Simulation summary

Calculations on Mn_{Ti} in antiferrodistortive strontium titanium trioxide (charge 0, spin 3/2, about C1 symmetry, nucleus: Sr with 12 O at 2.67 to 2.88 Å, 3.34 Å from the atom with the most spin, mean of 6 alike) with HSE06 hybrid DFT (remark: some of the distortion may be the host's own; its structure isn't quite that of the measured centre; the isotropic part lacks core polarization) yield a ⁸⁷Sr A-tensor principal component with the smallest absolute value of -0.26 MHz, a ⁸⁷Sr hyperfine principal value A_2 (ordered by magnitude) of -0.27 MHz and a principal HFCC A(⁸⁷Sr), greatest in magnitude of -0.54 MHz.

Calculations on the N_{O}-Sr_{Hf} associate in baddeleyite-type hafnium(IV) oxide (charge +2, spin 1/2, on the O site with 3 Hf at a mean 2.08 Å, about C1 symmetry, nucleus: Sr with 7 O at 2.27 to 3.03 Å and 1 N at 2.99 Å, part of the defect, 2.99 Å from the atom with the most spin) with HSE06 hybrid DFT (remark: the isotropic part lacks core polarization) yield a ⁸⁷Sr A-tensor principal component with the smallest absolute value of 0.25 MHz, a ⁸⁷Sr hyperfine principal value A_2 (ordered by magnitude) of 0.52 MHz and a principal HFCC A(⁸⁷Sr), greatest in magnitude of 0.64 MHz.